Relaxed structures from a DFT study of the etch step (*Ge)2(*GeF)GeF + H2O(g) + H2O(g) → (*Ge)2(*GeF)Ge(OH) + HF(g) + H2O(g) (H2O replacing F, with a second H2O as the proton's relay) on Ge(100)-(2×1), with one F on each dimer atom

They can include metastable forms, forms that only their symmetry keeps from distorting, and reference structures, such as a clean host or a free molecule. Many lattices were held, and may come from another functional. Learned potentials proposed many of the starting structures, and made any amorphous part.

A slab (8 F, 56 Ge, 20 H and 2 O atoms), relaxed in r2SCAN+rVV10 with the first 32 atoms held:
86
Lattice="11.3135 0 0 0 11.3135 0 0 0 27.5" pbc="T T F"
H 3.677 0.849 6.007
H 9.331 0.846 6
H 4.808 1.98 6.007
H 10.467 1.982 6
H 0.846 3.674 6
H 6.505 3.677 6.007
H 1.982 4.811 6
H 7.637 4.808 6.007
H 3.674 6.503 6
H 9.334 6.505 6.007
H 4.811 7.639 6
H 10.465 7.637 6.007
H 0.849 9.334 6.007
H 6.503 9.331 6
H 1.98 10.465 6.007
H 7.639 10.467 6
Ge 2.828 0 6.937
Ge 8.485 0 6.937
Ge 0 2.828 6.937
Ge 5.657 2.828 6.937
Ge 2.828 5.657 6.937
Ge 8.485 5.657 6.937
Ge 0 8.485 6.937
Ge 5.657 8.485 6.937
Ge 1.414 1.414 8.352
Ge 7.071 1.414 8.352
Ge 4.243 4.243 8.352
Ge 9.899 4.243 8.352
Ge 1.414 7.071 8.352
Ge 7.071 7.071 8.352
Ge 4.243 9.899 8.352
Ge 9.899 9.899 8.352
Ge 11.292 0.022 9.762
Ge 2.813 2.841 9.767
Ge 8.494 2.813 9.766
Ge 0.023 5.637 9.758
Ge 5.643 5.674 9.764
Ge 2.847 8.463 9.761
Ge 8.465 8.504 9.764
Ge 5.675 11.303 9.763
Ge 4.249 1.421 11.123
Ge 7.063 4.239 11.124
Ge 9.901 7.066 11.097
Ge 1.417 9.9 11.097
Ge 9.887 1.415 11.245
Ge 1.414 4.237 11.244
Ge 4.249 7.072 11.245
Ge 7.071 9.911 11.244
Ge 5.624 2.86 12.531
Ge 8.504 5.646 12.488
Ge 11.303 8.496 12.47
Ge 2.841 11.295 12.486
Ge 8.469 0.015 12.716
Ge 11.31 2.816 12.692
Ge 2.836 5.648 12.692
Ge 5.671 8.489 12.693
Ge 1.471 1.345 13.996
Ge 9.856 4.28 14.048
Ge 7.135 7.009 13.998
Ge 1.362 7.127 13.978
Ge 9.949 9.845 14.027
Ge 4.212 9.95 14.046
Ge 6.994 1.491 14.057
Ge 4.261 4.22 14.104
Ge 10.819 6.181 15.238
Ge 2.309 8.985 15.234
Ge 5.105 0.547 15.3
Ge 3.3 2.303 15.29
Ge 7.936 3.391 15.284
Ge 6.173 5.18 15.298
Ge 9.01 7.952 15.252
Ge 0.529 10.786 15.25
F 2.559 2.619 16.846
O 3.109 5.402 16.795
F 0.071 5.73 16.846
F 5.904 5.98 16.836
F 2.762 8.42 16.842
F 5.544 0.13 16.939
F 8.297 2.972 16.946
F 8.589 8.39 16.886
F 0.091 11.22 16.881
O 5.214 3.358 17.034
H 2.201 5.216 17.07
H 3.267 6.318 17.066
H 4.544 3.989 17.36
H 5.723 3.064 17.8

A slab (8 F, 56 Ge, 20 H and 2 O atoms), relaxed in r2SCAN+rVV10 with the first 32 atoms held:
86
Lattice="11.3135 0 0 0 11.3135 0 0 0 27.5" pbc="T T F"
H 3.677 0.849 6.007
H 9.331 0.846 6
H 4.808 1.98 6.007
H 10.467 1.982 6
H 0.846 3.674 6
H 6.505 3.677 6.007
H 1.982 4.811 6
H 7.637 4.808 6.007
H 3.674 6.503 6
H 9.334 6.505 6.007
H 4.811 7.639 6
H 10.465 7.637 6.007
H 0.849 9.334 6.007
H 6.503 9.331 6
H 1.98 10.465 6.007
H 7.639 10.467 6
Ge 2.828 0 6.937
Ge 8.485 0 6.937
Ge 0 2.828 6.937
Ge 5.657 2.828 6.937
Ge 2.828 5.657 6.937
Ge 8.485 5.657 6.937
Ge 0 8.485 6.937
Ge 5.657 8.485 6.937
Ge 1.414 1.414 8.352
Ge 7.071 1.414 8.352
Ge 4.243 4.243 8.352
Ge 9.899 4.243 8.352
Ge 1.414 7.071 8.352
Ge 7.071 7.071 8.352
Ge 4.243 9.899 8.352
Ge 9.899 9.899 8.352
Ge 11.294 0.024 9.767
Ge 2.808 2.84 9.768
Ge 8.507 2.81 9.767
Ge 0.007 5.64 9.753
Ge 5.644 5.676 9.764
Ge 2.847 8.473 9.765
Ge 8.464 8.505 9.768
Ge 5.673 11.298 9.754
Ge 4.244 1.4 11.112
Ge 7.083 4.245 11.114
Ge 9.892 7.063 11.11
Ge 1.417 9.911 11.116
Ge 1.382 4.23 11.226
Ge 4.254 7.084 11.241
Ge 7.076 9.925 11.24
Ge 9.898 1.413 11.263
Ge 5.694 2.789 12.475
Ge 8.514 5.63 12.519
Ge 11.304 8.492 12.477
Ge 2.841 11.304 12.527
Ge 2.808 5.645 12.628
Ge 8.479 0.013 12.731
Ge 11.296 2.83 12.731
Ge 5.677 8.515 12.689
Ge 4.264 4.159 13.9
Ge 1.368 7.105 13.964
Ge 7.177 7.072 13.988
Ge 9.97 9.852 14.044
Ge 1.455 1.352 14.06
Ge 7.057 1.516 14.1
Ge 9.807 4.245 14.121
Ge 4.216 9.941 14.072
Ge 3.352 2.345 15.233
Ge 5.802 5.494 15.208
Ge 10.829 6.162 15.238
Ge 5.14 0.55 15.278
Ge 7.711 3.594 15.266
Ge 9.05 7.958 15.281
Ge 2.339 8.919 15.261
Ge 0.57 10.738 15.285
F 4.497 6.797 15.503
F 2.992 3.027 16.837
F 0.109 5.762 16.847
F 5.509 0.147 16.939
F 8.588 8.34 16.921
F 2.628 8.351 16.913
F 0.146 11.173 16.924
F 7.887 3.303 17.02
O 5.749 5.33 17.104
H 6.267 4.6 17.485
H 4.709 5.481 17.517
H 3.169 6.545 17.504
H 2.903 4.997 17.631
O 3.49 5.717 17.911

A slab (8 F, 56 Ge, 20 H and 2 O atoms), relaxed in r2SCAN+rVV10 with the first 32 atoms held:
86
Lattice="11.3135 0 0 0 11.3135 0 0 0 27.5" pbc="T T F"
H 3.677 0.849 6.007
H 9.331 0.846 6
H 4.808 1.98 6.007
H 10.467 1.982 6
H 0.846 3.674 6
H 6.505 3.677 6.007
H 1.982 4.811 6
H 7.637 4.808 6.007
H 3.674 6.503 6
H 9.334 6.505 6.007
H 4.811 7.639 6
H 10.465 7.637 6.007
H 0.849 9.334 6.007
H 6.503 9.331 6
H 1.98 10.465 6.007
H 7.639 10.467 6
Ge 2.828 0 6.937
Ge 8.485 0 6.937
Ge 0 2.828 6.937
Ge 5.657 2.828 6.937
Ge 2.828 5.657 6.937
Ge 8.485 5.657 6.937
Ge 0 8.485 6.937
Ge 5.657 8.485 6.937
Ge 1.414 1.414 8.352
Ge 7.071 1.414 8.352
Ge 4.243 4.243 8.352
Ge 9.899 4.243 8.352
Ge 1.414 7.071 8.352
Ge 7.071 7.071 8.352
Ge 4.243 9.899 8.352
Ge 9.899 9.899 8.352
Ge 11.298 0.018 9.762
Ge 2.813 2.846 9.761
Ge 8.502 2.814 9.764
Ge 0.016 5.64 9.76
Ge 5.637 5.679 9.766
Ge 2.846 8.471 9.769
Ge 8.464 8.501 9.761
Ge 5.675 11.291 9.76
Ge 4.244 1.408 11.103
Ge 7.075 4.248 11.113
Ge 9.894 7.071 11.105
Ge 1.415 9.906 11.119
Ge 9.898 1.412 11.242
Ge 1.428 4.256 11.235
Ge 7.059 9.887 11.246
Ge 4.247 7.079 11.255
Ge 2.843 0 12.507
Ge 5.663 2.817 12.48
Ge 8.481 5.67 12.506
Ge 11.303 8.486 12.486
Ge 0.016 2.835 12.671
Ge 2.834 5.666 12.7
Ge 5.656 8.485 12.73
Ge 8.48 11.296 12.686
Ge 1.459 1.372 14.02
Ge 7.02 1.443 14.019
Ge 4.316 4.2 14.002
Ge 9.877 4.294 14.008
Ge 1.367 7.141 14.015
Ge 9.947 9.847 14.027
Ge 7.116 7.015 14.071
Ge 4.186 9.948 14.069
Ge 3.349 2.336 15.235
Ge 7.963 3.361 15.183
Ge 10.815 6.175 15.249
Ge 0.522 10.796 15.244
Ge 5.128 0.539 15.282
Ge 6.19 5.102 15.27
Ge 9.021 7.956 15.281
Ge 2.293 9.008 15.287
F 4.014 6.894 15.582
H 3.648 6.43 16.448
F 5.562 0.167 16.93
F 2.922 2.906 16.856
F 8.244 3.095 16.904
F 0.016 5.697 16.854
F 8.611 8.362 16.927
F 0.058 11.276 16.857
F 2.536 8.719 16.987
O 5.938 5.215 17.057
H 2.793 4.953 17.438
H 6.622 4.703 17.513
O 3.377 5.718 17.551
H 4.278 5.352 17.686

A slab (8 F, 56 Ge, 20 H and 2 O atoms), relaxed in r2SCAN+rVV10 with the first 32 atoms held:
86
Lattice="11.3135 0 0 0 11.3135 0 0 0 27.5" pbc="T T F"
H 3.677 0.849 6.007
H 9.331 0.846 6
H 4.808 1.98 6.007
H 10.467 1.982 6
H 0.846 3.674 6
H 6.505 3.677 6.007
H 1.982 4.811 6
H 7.637 4.808 6.007
H 3.674 6.503 6
H 9.334 6.505 6.007
H 4.811 7.639 6
H 10.465 7.637 6.007
H 0.849 9.334 6.007
H 6.503 9.331 6
H 1.98 10.465 6.007
H 7.639 10.467 6
Ge 2.828 0 6.937
Ge 8.485 0 6.937
Ge 0 2.828 6.937
Ge 5.657 2.828 6.937
Ge 2.828 5.657 6.937
Ge 8.485 5.657 6.937
Ge 0 8.485 6.937
Ge 5.657 8.485 6.937
Ge 1.414 1.414 8.352
Ge 7.071 1.414 8.352
Ge 4.243 4.243 8.352
Ge 9.899 4.243 8.352
Ge 1.414 7.071 8.352
Ge 7.071 7.071 8.352
Ge 4.243 9.899 8.352
Ge 9.899 9.899 8.352
Ge 11.295 0.02 9.76
Ge 2.813 2.846 9.764
Ge 8.503 2.812 9.763
Ge 0.02 5.639 9.762
Ge 5.637 5.676 9.763
Ge 2.845 8.467 9.765
Ge 8.468 8.501 9.764
Ge 5.674 11.293 9.761
Ge 4.247 1.415 11.108
Ge 7.071 4.244 11.108
Ge 9.903 7.071 11.108
Ge 1.412 9.902 11.107
Ge 9.902 1.417 11.242
Ge 1.424 4.251 11.246
Ge 4.237 7.066 11.249
Ge 7.06 9.887 11.243
Ge 2.828 0.004 12.49
Ge 5.659 2.83 12.493
Ge 8.491 5.655 12.491
Ge 0.002 8.487 12.494
Ge 0.011 2.837 12.691
Ge 2.831 5.659 12.72
Ge 5.645 8.472 12.706
Ge 8.481 11.308 12.676
Ge 1.456 1.36 14.027
Ge 7.035 1.461 14.012
Ge 4.302 4.186 14.042
Ge 9.848 4.282 14.028
Ge 7.114 7.002 14.026
Ge 1.36 7.13 14.042
Ge 4.175 9.94 14.026
Ge 9.946 9.861 14.014
Ge 5.155 0.499 15.236
Ge 3.373 2.274 15.238
Ge 10.762 6.2 15.238
Ge 8.986 7.98 15.238
Ge 7.959 3.346 15.254
Ge 6.178 5.132 15.293
Ge 2.304 9.007 15.292
Ge 0.518 10.787 15.253
O 4.33 7.149 15.789
H 3.695 6.517 16.218
H 4.754 7.576 16.547
O 2.539 5.366 16.623
F 5.575 0.042 16.867
F 3.014 2.693 16.921
F 8.447 2.875 16.861
F 11.18 5.842 16.921
F 8.532 8.391 16.872
F 0.054 11.267 16.864
H 2.787 4.52 17.031
F 5.934 5.328 17.016
H 1.693 5.613 17.031
F 2.509 8.759 17.014

A slab (8 F, 56 Ge, 20 H and 2 O atoms), relaxed in r2SCAN+rVV10 with the first 32 atoms held:
86
Lattice="11.3135 0 0 0 11.3135 0 0 0 27.5" pbc="T T F"
H 3.677 0.849 6.007
H 9.331 0.846 6
H 4.808 1.98 6.007
H 10.467 1.982 6
H 0.846 3.674 6
H 6.505 3.677 6.007
H 1.982 4.811 6
H 7.637 4.808 6.007
H 3.674 6.503 6
H 9.334 6.505 6.007
H 4.811 7.639 6
H 10.465 7.637 6.007
H 0.849 9.334 6.007
H 6.503 9.331 6
H 1.98 10.465 6.007
H 7.639 10.467 6
Ge 2.828 0 6.937
Ge 8.485 0 6.937
Ge 0 2.828 6.937
Ge 5.657 2.828 6.937
Ge 2.828 5.657 6.937
Ge 8.485 5.657 6.937
Ge 0 8.485 6.937
Ge 5.657 8.485 6.937
Ge 1.414 1.414 8.352
Ge 7.071 1.414 8.352
Ge 4.243 4.243 8.352
Ge 9.899 4.243 8.352
Ge 1.414 7.071 8.352
Ge 7.071 7.071 8.352
Ge 4.243 9.899 8.352
Ge 9.899 9.899 8.352
Ge 11.294 0.02 9.759
Ge 2.813 2.844 9.765
Ge 8.501 2.812 9.764
Ge 0.019 5.638 9.761
Ge 5.642 5.673 9.762
Ge 2.846 8.467 9.765
Ge 8.468 8.503 9.765
Ge 5.674 11.297 9.762
Ge 4.248 1.417 11.115
Ge 7.069 4.239 11.115
Ge 9.902 7.071 11.107
Ge 1.41 9.902 11.104
Ge 9.897 1.414 11.243
Ge 1.419 4.246 11.243
Ge 4.245 7.066 11.243
Ge 7.07 9.902 11.245
Ge 5.647 2.84 12.509
Ge 8.488 5.656 12.494
Ge 0.008 8.48 12.488
Ge 2.83 11.31 12.488
Ge 8.482 0.006 12.703
Ge 0.002 2.828 12.691
Ge 2.838 5.651 12.702
Ge 5.659 8.484 12.693
Ge 1.457 1.356 14.023
Ge 7.019 1.478 14.041
Ge 9.858 4.294 14.033
Ge 7.115 7.01 14.028
Ge 1.39 7.128 14.025
Ge 9.953 9.842 14.02
Ge 4.202 9.956 14.023
Ge 4.28 4.193 14.063
Ge 10.813 6.189 15.234
Ge 5.136 0.522 15.273
Ge 3.345 2.285 15.259
Ge 7.961 3.375 15.268
Ge 6.163 5.143 15.287
Ge 9.008 7.956 15.255
Ge 2.318 9.011 15.26
Ge 0.524 10.782 15.252
O 2.839 5.671 16.227
H 2.07 5.581 16.808
F 5.661 5.786 16.847
H 3.562 5.973 16.795
F 2.91 2.644 16.928
F 8.391 2.923 16.913
F 0.025 5.73 16.856
F 8.598 8.371 16.9
F 2.738 8.619 16.911
F 0.087 11.23 16.881
F 5.552 11.269 16.872
O 5.639 2.873 17.105
H 6.379 2.633 17.678
H 4.85 2.91 17.662

A slab (8 F, 56 Ge, 20 H and 2 O atoms), relaxed in r2SCAN+rVV10 with the first 32 atoms held:
86
Lattice="11.3135 0 0 0 11.3135 0 0 0 27.5" pbc="T T F"
H 3.677 0.849 6.007
H 9.331 0.846 6
H 4.808 1.98 6.007
H 10.467 1.982 6
H 0.846 3.674 6
H 6.505 3.677 6.007
H 1.982 4.811 6
H 7.637 4.808 6.007
H 3.674 6.503 6
H 9.334 6.505 6.007
H 4.811 7.639 6
H 10.465 7.637 6.007
H 0.849 9.334 6.007
H 6.503 9.331 6
H 1.98 10.465 6.007
H 7.639 10.467 6
Ge 2.828 0 6.937
Ge 8.485 0 6.937
Ge 0 2.828 6.937
Ge 5.657 2.828 6.937
Ge 2.828 5.657 6.937
Ge 8.485 5.657 6.937
Ge 0 8.485 6.937
Ge 5.657 8.485 6.937
Ge 1.414 1.414 8.352
Ge 7.071 1.414 8.352
Ge 4.243 4.243 8.352
Ge 9.899 4.243 8.352
Ge 1.414 7.071 8.352
Ge 7.071 7.071 8.352
Ge 4.243 9.899 8.352
Ge 9.899 9.899 8.352
Ge 11.294 0.02 9.761
Ge 2.809 2.848 9.764
Ge 8.502 2.814 9.764
Ge 0.014 5.64 9.762
Ge 5.641 5.675 9.763
Ge 2.848 8.469 9.764
Ge 8.469 8.501 9.765
Ge 5.675 11.293 9.762
Ge 4.246 1.417 11.105
Ge 7.073 4.246 11.115
Ge 9.898 7.07 11.115
Ge 1.412 9.901 11.106
Ge 9.899 1.419 11.244
Ge 1.41 4.247 11.245
Ge 4.248 7.072 11.246
Ge 7.071 9.895 11.246
Ge 2.826 0.006 12.484
Ge 5.662 2.824 12.492
Ge 8.481 5.662 12.509
Ge 0.007 8.482 12.49
Ge 8.485 0.001 12.689
Ge 11.304 2.84 12.704
Ge 2.83 5.658 12.692
Ge 5.663 8.478 12.711
Ge 1.462 1.367 14.027
Ge 7.026 1.463 14.03
Ge 4.297 4.193 14.018
Ge 1.365 7.115 14.032
Ge 9.949 9.846 14.013
Ge 4.186 9.955 14.019
Ge 9.837 4.302 14.052
Ge 7.125 7.013 14.068
Ge 5.131 0.524 15.249
Ge 2.303 9.011 15.25
Ge 0.516 10.79 15.248
Ge 3.352 2.31 15.252
Ge 7.957 3.341 15.291
Ge 6.174 5.112 15.285
Ge 10.794 6.187 15.286
Ge 9.025 7.969 15.276
F 5.561 0.078 16.881
F 2.938 2.747 16.888
F 8.441 2.786 16.875
F 5.561 5.579 16.865
F 0.031 5.718 16.877
F 2.752 8.59 16.883
F 8.572 8.583 16.86
F 0.076 11.213 16.881
O 8.522 5.624 16.99
H 9.117 5.052 17.492
H 8.013 6.133 17.691
H 6.245 6.813 18.494
H 7.332 7.905 18.489
O 7.155 6.995 18.759

A slab (8 F, 56 Ge, 20 H and 2 O atoms), relaxed in r2SCAN+rVV10 with the first 32 atoms held:
86
Lattice="11.3135 0 0 0 11.3135 0 0 0 27.5" pbc="T T F"
H 3.677 0.849 6.007
H 9.331 0.846 6
H 4.808 1.98 6.007
H 10.467 1.982 6
H 0.846 3.674 6
H 6.505 3.677 6.007
H 1.982 4.811 6
H 7.637 4.808 6.007
H 3.674 6.503 6
H 9.334 6.505 6.007
H 4.811 7.639 6
H 10.465 7.637 6.007
H 0.849 9.334 6.007
H 6.503 9.331 6
H 1.98 10.465 6.007
H 7.639 10.467 6
Ge 2.828 0 6.937
Ge 8.485 0 6.937
Ge 0 2.828 6.937
Ge 5.657 2.828 6.937
Ge 2.828 5.657 6.937
Ge 8.485 5.657 6.937
Ge 0 8.485 6.937
Ge 5.657 8.485 6.937
Ge 1.414 1.414 8.352
Ge 7.071 1.414 8.352
Ge 4.243 4.243 8.352
Ge 9.899 4.243 8.352
Ge 1.414 7.071 8.352
Ge 7.071 7.071 8.352
Ge 4.243 9.899 8.352
Ge 9.899 9.899 8.352
Ge 11.294 0.021 9.762
Ge 2.81 2.848 9.765
Ge 8.502 2.819 9.765
Ge 0.01 5.639 9.763
Ge 5.641 5.671 9.763
Ge 2.852 8.466 9.759
Ge 8.473 8.501 9.766
Ge 5.678 11.29 9.758
Ge 4.252 1.414 11.098
Ge 7.078 4.252 11.121
Ge 9.895 7.066 11.123
Ge 1.418 9.897 11.097
Ge 9.902 1.429 11.244
Ge 1.403 4.243 11.245
Ge 4.245 7.067 11.242
Ge 7.08 9.902 11.243
Ge 2.825 0.009 12.471
Ge 5.674 2.811 12.487
Ge 8.457 5.688 12.529
Ge 0.023 8.474 12.485
Ge 8.502 0.008 12.691
Ge 11.301 2.844 12.719
Ge 2.827 5.645 12.689
Ge 5.67 8.476 12.688
Ge 1.472 1.36 14.026
Ge 7.045 1.467 14.048
Ge 4.303 4.176 13.993
Ge 1.371 7.104 14.045
Ge 9.971 9.843 13.992
Ge 4.197 9.951 13.979
Ge 9.824 4.321 14.059
Ge 7.095 7.051 14.099
Ge 5.143 0.498 15.232
Ge 3.366 2.301 15.249
Ge 2.339 9.003 15.234
Ge 7.928 3.385 15.298
Ge 6.127 5.14 15.288
Ge 10.764 6.22 15.289
Ge 9.006 8.02 15.285
Ge 0.532 10.78 15.25
O 5.91 8.239 16.749
F 5.369 5.436 16.84
F 2.906 8.546 16.84
F 8.709 8.792 16.831
F 5.594 11.25 16.842
F 2.933 2.734 16.881
F 8.356 2.995 16.948
F 11.156 5.79 16.938
F 0.101 11.222 16.88
O 8.018 6.148 17.029
H 5.002 8.064 17.033
H 6.087 9.147 17.034
H 7.363 6.796 17.35
H 8.424 5.749 17.809

A slab (7 F, 56 Ge, 17 H and 1 O atoms), relaxed in r2SCAN+rVV10 with the first 32 atoms held:
81
Lattice="11.3135 0 0 0 11.3135 0 0 0 27.5" pbc="T T F"
H 3.677 0.849 6.007
H 9.331 0.846 6
H 4.808 1.98 6.007
H 10.467 1.982 6
H 0.846 3.674 6
H 6.505 3.677 6.007
H 1.982 4.811 6
H 7.637 4.808 6.007
H 3.674 6.503 6
H 9.334 6.505 6.007
H 4.811 7.639 6
H 10.465 7.637 6.007
H 0.849 9.334 6.007
H 6.503 9.331 6
H 1.98 10.465 6.007
H 7.639 10.467 6
Ge 2.828 0 6.937
Ge 8.485 0 6.937
Ge 0 2.828 6.937
Ge 5.657 2.828 6.937
Ge 2.828 5.657 6.937
Ge 8.485 5.657 6.937
Ge 0 8.485 6.937
Ge 5.657 8.485 6.937
Ge 1.414 1.414 8.352
Ge 7.071 1.414 8.352
Ge 4.243 4.243 8.352
Ge 9.899 4.243 8.352
Ge 1.414 7.071 8.352
Ge 7.071 7.071 8.352
Ge 4.243 9.899 8.352
Ge 9.899 9.899 8.352
Ge 11.296 0.019 9.762
Ge 2.812 2.844 9.764
Ge 8.504 2.812 9.762
Ge 0.017 5.638 9.762
Ge 5.638 5.677 9.761
Ge 2.846 8.47 9.765
Ge 8.468 8.501 9.765
Ge 5.675 11.292 9.762
Ge 4.245 1.412 11.108
Ge 7.074 4.246 11.104
Ge 9.897 7.067 11.111
Ge 1.415 9.904 11.111
Ge 9.899 1.413 11.244
Ge 1.413 4.242 11.244
Ge 4.243 7.073 11.244
Ge 7.07 9.895 11.247
Ge 2.829 0.005 12.5
Ge 5.666 2.827 12.48
Ge 8.483 5.655 12.499
Ge 0 8.486 12.487
Ge 11.309 2.829 12.7
Ge 2.83 5.656 12.691
Ge 5.661 8.477 12.705
Ge 8.484 11.312 12.695
Ge 1.458 1.365 14.04
Ge 7.024 1.47 14.025
Ge 4.311 4.193 14.007
Ge 9.84 4.288 14.037
Ge 7.113 6.997 14.046
Ge 1.36 7.12 14.022
Ge 9.946 9.84 14.025
Ge 4.191 9.946 14.033
Ge 3.362 2.315 15.242
Ge 5.135 0.525 15.253
Ge 7.942 3.362 15.272
Ge 6.149 5.147 15.316
Ge 10.791 6.177 15.26
Ge 9 7.958 15.268
Ge 2.303 9.003 15.263
Ge 0.515 10.784 15.262
F 5.567 0.128 16.893
F 3.027 2.817 16.884
F 8.374 2.915 16.902
O 5.741 5.738 16.937
F 11.25 5.738 16.883
F 8.591 8.419 16.895
F 2.732 8.566 16.892
F 0.085 11.222 16.891
H 5.295 5.082 17.49

A slab (7 F, 56 Ge, 17 H and 1 O atoms), relaxed in r2SCAN+rVV10 with the first 32 atoms held:
81
Lattice="11.3135 0 0 0 11.3135 0 0 0 27.5" pbc="T T F"
H 3.677 0.849 6.007
H 9.331 0.846 6
H 4.808 1.98 6.007
H 10.467 1.982 6
H 0.846 3.674 6
H 6.505 3.677 6.007
H 1.982 4.811 6
H 7.637 4.808 6.007
H 3.674 6.503 6
H 9.334 6.505 6.007
H 4.811 7.639 6
H 10.465 7.637 6.007
H 0.849 9.334 6.007
H 6.503 9.331 6
H 1.98 10.465 6.007
H 7.639 10.467 6
Ge 2.828 0 6.937
Ge 8.485 0 6.937
Ge 0 2.828 6.937
Ge 5.657 2.828 6.937
Ge 2.828 5.657 6.937
Ge 8.485 5.657 6.937
Ge 0 8.485 6.937
Ge 5.657 8.485 6.937
Ge 1.414 1.414 8.352
Ge 7.071 1.414 8.352
Ge 4.243 4.243 8.352
Ge 9.899 4.243 8.352
Ge 1.414 7.071 8.352
Ge 7.071 7.071 8.352
Ge 4.243 9.899 8.352
Ge 9.899 9.899 8.352
Ge 11.295 0.019 9.761
Ge 2.811 2.846 9.764
Ge 8.503 2.812 9.763
Ge 0.017 5.638 9.762
Ge 5.639 5.676 9.762
Ge 2.846 8.47 9.764
Ge 8.469 8.501 9.765
Ge 5.675 11.293 9.762
Ge 4.246 1.415 11.108
Ge 7.074 4.246 11.108
Ge 9.898 7.066 11.112
Ge 1.415 9.904 11.11
Ge 9.9 1.414 11.244
Ge 1.413 4.243 11.245
Ge 4.244 7.073 11.243
Ge 7.071 9.898 11.246
Ge 2.83 0.006 12.496
Ge 5.664 2.829 12.486
Ge 8.484 5.655 12.502
Ge 0.001 8.484 12.488
Ge 8.485 0.001 12.697
Ge 11.31 2.83 12.701
Ge 2.831 5.658 12.692
Ge 5.662 8.479 12.703
Ge 1.461 1.365 14.038
Ge 7.025 1.472 14.03
Ge 4.31 4.198 14.014
Ge 9.842 4.289 14.041
Ge 7.113 7.001 14.044
Ge 1.363 7.122 14.024
Ge 9.948 9.84 14.024
Ge 4.192 9.95 14.028
Ge 3.362 2.316 15.245
Ge 5.136 0.525 15.254
Ge 7.941 3.366 15.276
Ge 6.153 5.154 15.32
Ge 10.795 6.177 15.264
Ge 9.001 7.96 15.268
Ge 2.305 9.007 15.261
Ge 0.517 10.786 15.26
F 5.565 0.119 16.893
F 3.015 2.807 16.887
F 8.358 2.931 16.913
F 11.259 5.736 16.885
O 5.747 5.752 16.939
F 8.586 8.421 16.894
F 2.737 8.578 16.892
F 0.082 11.226 16.888
H 5.449 5.063 17.547

A slab (7 F, 56 Ge, 17 H and 1 O atoms), relaxed in r2SCAN+rVV10 with the first 32 atoms held:
81
Lattice="11.3135 0 0 0 11.3135 0 0 0 27.5" pbc="T T F"
H 3.677 0.849 6.007
H 9.331 0.846 6
H 4.808 1.98 6.007
H 10.467 1.982 6
H 0.846 3.674 6
H 6.505 3.677 6.007
H 1.982 4.811 6
H 7.637 4.808 6.007
H 3.674 6.503 6
H 9.334 6.505 6.007
H 4.811 7.639 6
H 10.465 7.637 6.007
H 0.849 9.334 6.007
H 6.503 9.331 6
H 1.98 10.465 6.007
H 7.639 10.467 6
Ge 2.828 0 6.937
Ge 8.485 0 6.937
Ge 0 2.828 6.937
Ge 5.657 2.828 6.937
Ge 2.828 5.657 6.937
Ge 8.485 5.657 6.937
Ge 0 8.485 6.937
Ge 5.657 8.485 6.937
Ge 1.414 1.414 8.352
Ge 7.071 1.414 8.352
Ge 4.243 4.243 8.352
Ge 9.899 4.243 8.352
Ge 1.414 7.071 8.352
Ge 7.071 7.071 8.352
Ge 4.243 9.899 8.352
Ge 9.899 9.899 8.352
Ge 11.294 0.021 9.76
Ge 2.812 2.845 9.764
Ge 8.502 2.813 9.764
Ge 0.018 5.637 9.764
Ge 5.639 5.676 9.761
Ge 2.847 8.469 9.764
Ge 8.468 8.502 9.764
Ge 5.675 11.295 9.764
Ge 4.244 1.414 11.111
Ge 7.071 4.246 11.109
Ge 9.894 7.065 11.111
Ge 1.412 9.902 11.105
Ge 9.898 1.414 11.245
Ge 1.414 4.239 11.247
Ge 4.248 7.075 11.244
Ge 7.072 9.897 11.248
Ge 2.826 0.001 12.492
Ge 5.662 2.829 12.491
Ge 8.478 5.658 12.504
Ge 11.308 8.488 12.482
Ge 8.485 0.002 12.701
Ge 11.31 2.827 12.704
Ge 2.835 5.655 12.69
Ge 5.667 8.478 12.706
Ge 1.464 1.358 14.037
Ge 7.025 1.477 14.035
Ge 4.309 4.198 14.025
Ge 9.84 4.292 14.037
Ge 1.359 7.121 14.007
Ge 9.952 9.843 14.029
Ge 4.195 9.954 14.022
Ge 7.108 6.996 14.057
Ge 2.317 8.99 15.25
Ge 5.136 0.527 15.261
Ge 3.353 2.316 15.253
Ge 7.953 3.364 15.286
Ge 6.154 5.131 15.347
Ge 10.796 6.179 15.258
Ge 9.003 7.96 15.266
Ge 0.527 10.779 15.273
F 2.804 8.469 16.845
F 5.566 0.091 16.891
F 2.941 2.799 16.878
F 8.422 2.894 16.895
F 11.277 5.743 16.875
F 8.587 8.418 16.894
F 0.096 11.212 16.902
O 5.837 5.484 17.054
H 4.923 5.726 17.248
